Computed values

crystal	case	method	remark	result
model native oxide of Mo: a-MoO₃, 4.1 OH nm⁻²	reaction [C4H9S]* + MoO2Cl2 → Cl* + [C4H9S]MoO2Cl at a full inhibitor layer of butanethiol (bound by BuSH + OH* → C4H9S* + H2O; 4.1 per nm²), 1.46 nm² supercell	optB88-vdW//r2SCAN+rVV10	not checked against measurements; one patch of a glass that a learned potential made	overall reaction energy, separated reactants to separated products 1.61 eV
cyclo[C(CCH₂)CHCH(O)CHCH]* + O* → cyclo[C(CCH)CHCH(O)CHCH]* + OH* on Ru(10-11)	-	r2SCAN+rVV10//rev-vdW-DF2	not checked against measurements	ΔE_r (each adsorbed species calculated separately) 0.14 eV
HfSi(210) surface reaction SiBr₄* → SiBr₃* + Br* (Si-terminated slab, cell edges b < c < a)	-	optB88-vdW//rev-vdW-DF2	not checked against measurements	ΔE_r (each adsorbed species calculated separately) -2.48 eV
the reaction CH3CNCH* → CH2CNCH* + H* on Ir(111)	-	rev-vdW-DF2	not checked against measurements	ΔE_r (each adsorbed species calculated separately) -0.06 eV
amorphous HfO₂ with 6.7 OH/nm²	reaction O-[C5H13O2Si]* + HfCp2Me2 → O-Hf(C5H5)2Me* + [C5H13O2Si]Me* (HfCp2Me2 = bis(cyclopentadienyl)dimethylhafnium) at a full inhibitor layer of trimethoxy(propyl)silane (bound by Si(nPr)(OMe)3 + H* → SiC5H13O2* + CH4O; 2.5 per nm²), less one molecule per cell,, 1.19 nm² supercell	rev-vdW-DF2//r2SCAN+rVV10	not checked against measurements; one patch of a glass that a learned potential made	reaction energy before product desorption, relative to the separated reactants -0.12 eV
the reaction Mo(acac)2* → Mo(CH3C(O)CHC(CH2)O)(acac)* + H* on Mo(321)	acac: acetylacetonate	rev-vdW-DF2	this method puts whole depositions too far uphill	ΔE_r (each adsorbed species calculated separately) -0.81 eV
hydroxylated TiO₂ (anatase) (001), 4.7 terminal OH/nm^2	reaction O-Ti(OiPr)3* + H2O → O-Ti(OH)(OiPr)2* + iPrOH (co-reactant's ligand exchange; following O-H* + Ti(OiPr)4 → O-Ti(OiPr)3* + iPrOH; the grafted Ti is bonded to one O and one OH of the surface), 1.28 nm² surface cell	RPBE//r2SCAN+rVV10	not checked against measurements; other bonds change too	reaction energy ΔE, separated reactants → separated products -0.42 eV; reaction energy ΔE, separated reactants → adsorbed products (before desorption) 0.09 eV; desorption energy of the gaseous product -0.51 eV
bare Cu(111)	reaction HfCl4 → HfCl3* + Cl* at a full inhibitor layer of pyrrole (bound by pyrrole → C4H4N* + ½ H2; 4.0 per nm²), 1.48 nm² cell	r2SCAN+rVV10	not checked against measurements; the inhibitors move aside, over an unknown barrier	reaction energy before product desorption, relative to the separated reactants -1.15 eV
amorphous Si₃N₄ with surface densities of 4.3 NH₂ and 4.3 NH per nm²	reaction Hf(NMe2)4 → HfC8H24N4* (in which the surface's N-Si bond parts; Hf(NMe2)4 = tetrakis(dimethylamido)hafnium), 1.16 nm² supercell	r2SCAN+rVV10	not checked against measurements; its edge-sharing tetrahedra may be unusually reactive; one patch of a glass that a learned potential made; other bonds change too; the slab has a lower form	reaction energy from the separated reactants to the adsorbed products, with the surface annealed -2.14 eV
reaction NbH3Cp2* → NbH3(cyclo[CCHCHCHCH])(Cp)* + H* on Si-terminated NbSi2(10-12)	-	optB88-vdW//rev-vdW-DF2	this method puts whole depositions too far uphill	ΔE_r (each adsorbed species calculated separately) -0.66 eV
Si(100)-(2×1), with one F on each dimer atom	etch step (*Si)SiF3 + F(g) → *Si• + SiF4(g) (F• breaking the last Si-Si back bond; once the site has reacted with 2 F2), 1.18 nm² cell	HSE06-D3(BJ)//r2SCAN+rVV10 with a CCSD(T) cluster correction	not checked against measurements; its electronic state is in doubt	reaction energy before product desorption, relative to the separated reactants -4.85 eV; product desorption energy 0.37 eV
bare W(110)	reaction triazole → C2H3N3* (with its ring open; triazole = 1,2,4-triazole), 1.13 nm² cell	optB88-vdW//r2SCAN+rVV10	not checked against measurements	reaction energy from the separated reactants to the adsorbed products, with the surface annealed -4.44 eV